DFT results

## intermetallic Hf3Ni in #139
TM results
remark: doubtful: it includes the strain energy of another functional's geometry
energy of formation: 0.07 eV/atom

## ordered CdBeS0.5Se1.5 in #156
WC results
energy of formation: -0.63 eV/atom